| formula | space group | system | theory | remark | average electron effective mass [mₑ] |
|---|---|---|---|---|---|
| Ba4ZrSnTi2O12 | Pmm2 | - | DFT (PBEsol) | - | 2.27 |
| In2PBr | Pmn21 | - | DFT (PBEsol) | - | 0.36 |
| GaAl4P5 | I-4 | - | DFT (r2SCAN) | doubtful | 0.34 |
| ordered NbBr₃.₅Cl₀.₅ | Cm, No. 8 | - | PBE+D3(BJ) | - | 1.73 |
| BaSrZrTiO₆ | Pmm2, No. 25 | - | DFT (PBEsol) | - | 0.65 |
| SbBiSeTe2 | R3m | sheet, 3 layers | r2SCAN+D3(BJ) | - | 0.10 |
| BiTeI | P3m1, No. 156 | isolated sheet, 3 ML | DFT (LDA) | - | 0.64 |
| Y₃InGa₃AlN₈ | C222, No. 21 | - | DFT (PBEsol) | - | 0.21 |
| La₄HfZr₃O₁₄ | R3̄m, No. 166 | - | DFT (PBEsol) | - | 0.95 |
| Ca₃SnTe₄ | Pm3̄m, No. 221 | - | DFT (LDA) | - | 0.08 |
| rhombohedral SbI3 | R-3 | - | TASK | doubtful | 0.95 |
| Cd₁₂S₉TeSe₂ | P31m, No. 157 | - | DFT (PBEsol) | - | 0.09 |